DFT results

C15H18O2 in P-1 by r²SCAN+rVV10 -> H–O nearest-neighbor distance 1.01 Å, C–H nearest-neighbor distance 1.08 Å, C–O nearest-neighbor distance 1.24 Å, closest C–C contact distance 1.35 Å
Ti5MoMn6 in Immm by DFT-r2SCAN -> Mo–Mn nearest-neighbor distance 2.55 Å, Ti–Mn nearest-neighbor distance 2.57 Å
Y4NiCu3 in Pm by DFT-r2SCAN -> closest Cu–Cu contact distance 2.59 Å, Ni–Cu nearest-neighbor distance 2.62 Å, Y–Cu nearest-neighbor distance 2.80 Å, Y–Ni nearest-neighbor distance 2.81 Å
Sr3Co2Sn7 in Cmmm by DFT-r2SCAN -> Co–Sn nearest-neighbor distance 2.51 Å, Sr–Sn nearest-neighbor distance 3.32 Å